2×1-reconstructed Si(001), otherwise H-terminated, reaction SiH2CH3* → SiH* + CH4(g) (elimination from an adsorbed fragment; the group's CH3 leaves with one of its own H atoms) at the two atoms of one dimer (Si-SiH2CH3 and Si-H), 2.36 nm² supercell | ωB97M-V//r2SCAN+rVV10 with a CCSD(T) cluster correction (remark: not checked against measurements) | ΔE‡ 2.89 eV | reverse barrier from the adsorbed products 1.15 eV